Computed values

(131)-oriented CuAu4Ga surface in Cmmm, slab: large; RPBE; RPBE adsorption energy of H 0.14 eV; RPBE adsorption energy of S -0.65 eV; DFT-RPBE ΔΔE_ads(H − S) 0.80 eV
Sc3TaRu4 in I4/mmm; DFT-r2SCAN; rigidity modulus 88 GPa; tensile modulus 226 GPa
Ti3Si in P63/mmc, dilute-limit Nb incorporation; DFT-r2SCAN; Nb solution enthalpy 0.30 eV; solution enthalpy ΔH_sol of Nb at the solid solubility limit 0.32 eV; volume change per Nb solute atom 2.0 Å^3
AgSi29N40 in Pm; DFT-r2SCAN; average volume per atom 10.6 Å³/atom
ZrSn(BO3)2 in R-3; DFT-HSE06; calculated Eg (direct) 4.69 eV; ρ_calc 4.46 g cm⁻³; decomposition energy ΔEd (compound minus competing phases) 76 meV per atom
Hg3BeSe4 in P-43m; the study of doping limits (r²SCAN+rVV10, against HSE06's band edges); n-type doping limit below the conduction band minimum -0.31 eV
Ni2CoTi3(PO4)6 in R3; r²SCAN+U; rigidity modulus 62 GPa; tensile modulus 161 GPa
LaCdPO in P4/nmm; the study of doping limits (r²SCAN, against HSE06's band edges); p-type doping limit relative to the valence band maximum -0.05 eV; n-type doping limit below the conduction band minimum 1.25 eV
(110)-oriented c-boron arsenide surface; DFT-r2SCAN; specific surface energy 1.60 J/m^2
(10-1)-oriented La2Cu7Ga3 surface in P2/m; DFT-r2SCAN; specific surface energy 1.20 J/m^2
NaCeFe4As4 in P4/mmm; DFT-r2SCAN; max. atomic moment 2.79 μB; magnetisation μ0M 0.00 T; magnitude of the spin polarisation of the Fermi-level density of states 0.00 %; energy of the lowest non-ferromagnetic order relative to the ferromagnetic state -98 meV per magnetic atom
Zr8CO3 in C2/m, chlorine interstitial; DFT-r2SCAN (remark: with one O atom pushed out of its site); volume change on inserting one Cl atom 17.9 Å^3
Sc12Cu5Sn in Immm; DFT-r2SCAN (remark: the magnetic order is undecided); magnetization M 0.03 μB per atom
(311)-oriented C15 HfW2 surface in Fd-3m; the study of adsorption in HSE06+D4 (starting from r²SCAN's structures); ΔE_O* (HSE06+D4) -3.35 eV; ΔE_N* (HSE06+D4) -3.31 eV; HSE06-D4 adsorption energy of N relative to that of O 0.04 eV
Na3SbSe3 in P213; DFT-r2SCAN; electronic part of the relative permittivity at the r²SCAN level 5.58
SrTm2O4 in Pnma; DFT-r2SCAN; compression modulus 135 GPa